First-principles data

gaseous Rh(OH) (name: hydroxorhodium) was studied in PBE0-D3(BJ)//ωB97X-D3(BJ) (remark: not checked against measurements; a ground state's spin is unsure), where its adiabatic ionisation potential (AIP) equals 8.28 eV and its adiabatic electron affinity equals 0.99 eV.
Within PBE0-D3(BJ)//ωB97X-D3(BJ), gaseous SnCl(NMe2)2 (name: chlorobis(dimethylamido)tin) (remark: not checked against measurements; a ground state's spin is unsure) is found to have an adiabatic ionisation potential (AIP) of 7.03 eV.
Within ωB97M-V//ωB97X-D3(BJ), gaseous Rh(OH)2 (name: dihydroxorhodium) (remark: not checked against measurements; a ground state's spin is unsure) is found to have an adiabatic ionisation potential (AIP) of 9.16 eV.
Within B2GP-PLYP-D3(BJ)//ωB97X-D3(BJ), gaseous SnCl3(OSiH3) (name: trichloro(siloxo)tin) (remark: not checked against measurements; the ion is at best metastable) is found to have an adiabatic ionisation potential (AIP) of 10.62 eV.
Within B2GP-PLYP-D3(BJ)//ωB97X-D3(BJ), gaseous AsH2(NEtMe) (name: (ethylmethylamino)arsine) (remark: not checked against measurements; the ion is at best metastable) is found to have an adiabatic ionisation potential (AIP) of 7.62 eV and an adiabatic electron affinity of -0.69 eV.
Within ωB97M-V//ωB97X-D3(BJ), gaseous CH3CHNNNHCH(CH3)2 (remark: not checked against measurements) is found to have an adiabatic ionisation potential (AIP) of 6.20 eV.
gaseous WF5(OEt) (name: ethoxopentafluorotungsten) was studied in B2GP-PLYP-D3(BJ)//ωB97X-D3(BJ) (remark: not checked against measurements; the ion is at best metastable), where its adiabatic ionisation potential (AIP) equals 10.95 eV.
gaseous NFCl2 (name: dichlorofluoroamine) was studied in B2GP-PLYP-D3(BJ)//ωB97X-D3(BJ) (remark: not checked against measurements), where its adiabatic ionisation potential (AIP) equals 10.25 eV, its E(neutral) − E(anion) with both at the neutral equilibrium geometry equals 0.49 eV and its AEA (anion consists of loosely bound fragments) equals 2.32 eV.
Within ωB97M-V//ωB97X-D3(BJ), gaseous CH3NCNCH3 (remark: not checked against measurements) is found to have an adiabatic ionisation potential (AIP) of 8.66 eV.
Within ωB97M-V//ωB97X-D3(BJ), gaseous NbF4(AsH3) (name: (arsine)tetrafluoroniobium) (remark: not checked against measurements) is found to have an adiabatic ionisation potential (AIP) of 7.44 eV.
Within PBE0-D3(BJ)//ωB97X-D3(BJ), gaseous LaCl3 (name: lanthanum trichloride) (remark: not checked against measurements) is found to have an adiabatic ionisation potential (AIP) of 9.94 eV, an E(neutral) − E(anion) with both at the neutral equilibrium geometry of 1.41 eV, an adiabatic electron affinity of 1.46 eV and a vertical detachment energy of the anion of 1.62 eV.
Within B2GP-PLYP-D3(BJ)//ωB97X-D3(BJ), gaseous Co(CO)(NO)(N2) (name: carbonyl(dinitrogen)(nitrosyl)cobalt) (remark: not checked against measurements) is found to have an adiabatic ionisation potential (AIP) of 7.06 eV and an E(neutral) − E(anion) with both at the neutral equilibrium geometry of 0.78 eV.
gaseous Ru(NMe2) (name: (dimethylamido)ruthenium) was studied in ωB97M-V//ωB97X-D3(BJ) (remark: not checked against measurements; a ground state's spin is unsure), where its adiabatic ionisation potential (AIP) equals 6.75 eV.
gaseous CoCl(CO)2 (name: dicarbonylchlorocobalt) was studied in CCSD(T)//ωB97X-D3(BJ) (remark: not checked against measurements; a large triples correction), where its adiabatic ionisation potential (AIP) equals 8.66 eV.
Within B2GP-PLYP-D3(BJ)//ωB97X-D3(BJ), gaseous MoO2(NH2)2 (name: diamidodioxomolybdenum) (remark: not checked against measurements) is found to have an adiabatic ionisation potential (AIP) of 9.44 eV, an adiabatic electron affinity of 0.86 eV and a vertical detachment energy of the anion of 1.86 eV.
Within B2GP-PLYP-D3(BJ)//ωB97X-D3(BJ), gaseous IrOCl4 (name: tetrachlorooxoiridium) (remark: not checked against measurements) is found to have an adiabatic IP (cation undergoes rearrangement) of 10.02 eV, an E(neutral) − E(anion) with both at the neutral equilibrium geometry of 4.06 eV, an adiabatic electron affinity of 4.59 eV and a vertical detachment energy of the anion of 4.59 eV.